[r2SCAN meta-GGA] ordered K0.25Li0.75Br [No. 186]: net magnetic moment μ = 0.00 μB/atom